{"formula": "Sn2Ge5Si", "sg": "R3m", "xc": "SCAN", "remark": "doubtful", "density of states within about 0.2 eV of the Fermi level [states/eV per atom]": 0.040}
{"formula": "hexagonal Mo1 S2 Se2 V1", "sg": "P-6m2", "case": "at 4.5 gigapascals", "xc": "GGA-PBE", "density of states within about 0.2 eV of the Fermi level [states/eV per atom]": 0.294, "spin polarisation near the Fermi level [%]": -10.39, "largest spin moment on one atom [μB]": 0.675}
{"formula": "monoclinic Al4 Co2 Ti1", "sg": "Cm", "case": "uniaxial [001] strain of -2.25%", "xc": "LDA", "density of states within about 0.2 eV of the Fermi level [states/eV per atom]": 0.652, "energy relative to the unstrained cell [meV/atom]": 2.830, "uniaxial stress, positive in tension [GPa]": -2.917}
{"formula": "hexagonal Al1 Ni4 Si1", "sg": "P-6m2", "xc": "revTPSS", "density of states within about 0.2 eV of the Fermi level [states/eV per atom]": 0.542}
{"formula": "hexagonal ordered Ta0.5Nb0.5STe", "sg": "P-6m2", "case": "ε_biax = +3% in the (0001) plane", "xc": "LDA", "density of states within about 0.2 eV of the Fermi level [states/eV per atom]": 0.844}
{"formula": "orthorhombic ordered Ta0.75Nb0.25C", "sg": "Pmmm", "xc": "LDA", "remark": "doubtful", "density of states within about 0.2 eV of the Fermi level [states/eV per atom]": 0.304}
{"formula": "tetragonal Cu2 O4 Sn1 Zn1", "sg": "P4mm", "case": "at 3 gigapascals", "xc": "LDA", "remark": "doubtful", "density of states within about 0.2 eV of the Fermi level [states/eV per atom]": 0.337}
{"formula": "TaMoO4", "sg": "Cmmm", "xc": "GGA-PBEsol", "density of states within about 0.2 eV of the Fermi level [states/eV per atom]": 0.534}
{"formula": "orthorhombic Ga1 Sb1", "sg": "Cmcm", "xc": "PBE+D3(BJ)", "density of states within about 0.2 eV of the Fermi level [states/eV per atom]": 0.359, "mean Fermi velocity [10⁵ m/s]": 10.02, "energy relative to the P4/mmm structure [meV/atom]": -125.6}
{"formula": "Pr2CuO4", "sg": "I4/mmm", "experiment": "ordered moment = 0.4 μB (for Cu, neutron scattering)", "xc": "GGA-PBEsol", "density of states within about 0.2 eV of the Fermi level [states/eV per atom]": 1.945, "spin polarisation near the Fermi level [%]": 96.41, "largest spin moment on one atom [μB]": 1.684}
{"formula": "rhombohedral Sb2 Si1 Zn1", "sg": "R3m", "xc": "r2SCAN+rVV10", "density of states within about 0.2 eV of the Fermi level [states/eV per atom]": 0.171, "mean Fermi velocity [10⁵ m/s]": 4.962}
{"formula": "orthorhombic Hf1 N4 Nb3", "sg": "Imm2", "case": "ε_biax = +3% in the (100) plane", "xc": "GGA-PBEsol", "density of states within about 0.2 eV of the Fermi level [states/eV per atom]": 0.352, "energy relative to the unstrained cell [meV/atom]": 37.11, "mean in-plane stress, positive in tension [GPa]": 17.97}
{"formula": "cubic C3 N1 Zr4", "sg": "Pm-3m", "xc": "GGA-PBEsol", "density of states within about 0.2 eV of the Fermi level [states/eV per atom]": 0.198, "shear modulus (Hill average) [GPa]": 183.4, "Young's modulus (Hill average) [GPa]": 440.6, "elastic constant C11 [GPa]": 525.1, "elastic constant C12 [GPa]": 106.3, "elastic constant C44 [GPa]": 167.8}
{"formula": "MgAgAs-type ErNiSb", "xc": "GGA-PBE", "remark": "doubtful", "density of states within about 0.2 eV of the Fermi level [states/eV per atom]": 5.644, "spin polarisation near the Fermi level [%]": -95.59}
{"formula": "trigonal S1 Se5 Sn3", "sg": "P3m1", "case": "at the lattice parameters of Pt3SSe5", "xc": "r2SCAN+rVV10", "density of states within about 0.2 eV of the Fermi level [states/eV per atom]": 0.208}
{"formula": "orthorhombic ordered PdGe0.5Si0.5", "sg": "Pmn2_1", "case": "ε_biax = +0.75% in the (001) plane", "xc": "GGA-PBE", "density of states within about 0.2 eV of the Fermi level [states/eV per atom]": 0.255, "energy relative to the unstrained cell [meV/atom]": 0.978, "mean in-plane stress, positive in tension [GPa]": 1.282}